DFT results

r2SCAN meta-GGA gives LiMg2ReN4 (space group Pmn2_1, No. 31) a rms displacement at 298 K (Re, a) of 0.060 Å, a rms displacement at 298 K (Re, b) of 0.057 Å, a rms displacement at 298 K (Re, c) of 0.065 Å, a rms displacement at 298 K (N, a) of 0.080 Å, a rms displacement at 298 K (N, b) of 0.079 Å and a rms displacement at 298 K (N, c) of 0.086 Å.
r2SCAN+U gives Ba3Mn2ZrO9 (space group P6_3/mmc, No. 194) a rms displacement at 298 K (Ba, c) of 0.084 Å, a rms displacement at 298 K (Ba, perpendicular to c) of 0.074 Å, a rms displacement at 298 K (Mn, c) of 0.053 Å, a rms displacement at 298 K (Mn, perpendicular to c) of 0.054 Å, a rms displacement at 298 K (Zr, c) of 0.053 Å and a rms displacement at 298 K (Zr, perpendicular to c) of 0.056 Å.